At the r2SCAN+rVV10 level, the reaction AsH2C(CH3)3(g) → AsHC(CH3)3* + H* (dissociative adsorption) at two top atoms that surface each other across a trough (bare Si and bare Si) on otherwise H-covered Si(110) (1.25 nm² cell) (remark: not checked against measurements) shows an E_rxn (product vs. separated reactants) of -2.64 eV.